DFT results

DFT (PBEsol) gives the (10-11) surface of Al1 Nb1 Te2 (#164) a work function φ of 4.0 eV. HSE06 hybrid DFT gives Ac2 Cl5 Cu1 La4 O13 W2 (#2) a theoretical band-gap energy of 3.4 eV. evGW0 from r2SCAN gives chalcopyrite BeSiN2 an evGW0 direct band gap of 5.89 eV. r2SCAN meta-GGA predicts that Cu3 Hf1 O19 Ta6 (#176) has a density of 8.49 g cm⁻³, a signed distance to the hull of all other phases (positive above) of 33 meV/atom, a cohesive energy of 6.83 eV atom⁻¹ and a DOS(EF) of 0.17 per eV per atom. r2SCAN meta-GGA predicts that Be4 Hf1 N4 (#160) has an E_form of -1.2 eV atom⁻¹. r2SCAN meta-GGA predicts that Rh3 Sn1 (#194) has an E_form of -0.3 eV atom⁻¹. r2SCAN meta-GGA gives Au6 Pd1 Tl1 (#139) a V/N of 18 A^3/atom. r2SCAN+rVV10 predicts that the (01-15) surface of Au3 Cs4 (#166) has a work function φ of 1.8 eV.